DFT results

According to r2SCAN, GdBa2SbO6 [R-3] has a ΔE_f of -2.90 eV atom⁻¹.
According to r2SCAN+rVV10, ScRbP2S6 [Fdd2] has a size of the Sc NMR quadrupolar coupling C_Q of 7.15 MHz, a max. NQR freq. (Sc) of 1.47 MHz, an EFG tensor eigenvalue V_zz for P of -0.172 ×10²¹ V/m² and an EFG asymmetry parameter η at the P site of 0.87.
According to r2SCAN, Ir2RhFe2Y2B4 [Fmmm] has a DOS at the Fermi level (SOC included) of 0.39 per eV per atom and a cohesive energy including spin-orbit coupling of 6.07 eV atom⁻¹.
At the r2SCAN shifted to the HSE06 gap level, W2Ba6ON6 [R-3] shows a refractive index perpendicular to the c axis at 589 nm of 2.48 and a RI at 589 nm (along c) of 2.08.
According to r2SCAN, SnPtBa2 [P21/m] has a V/N of 35.5 Å^3/atom.
According to r2SCAN+rVV10, InBa4N [Cmcm] has a number of 5p electrons per barium atom in filled states of 6.0, a DOS-weighted average of E − E_F over occupied Ba 5p states of -13.94 eV, a number of 5s electrons per indium atom in filled states of 1.7, a DOS-weighted average of E − E_F over occupied In 5s states of -4.67 eV, a number of 5p electrons per indium atom in filled states of 3.3 and a DOS-weighted average of E − E_F over occupied In 5p states of -0.56 eV.
At the r2SCAN level, Al2AuRh [Amm2] shows an Im ε_inter at ħω = 3 eV of 10 and an Im ε_inter at ħω = 5 eV of 7.4.
According to r2SCAN, Mg6GaGe2 [Immm] has a ΔE_f of -0.26 eV atom⁻¹.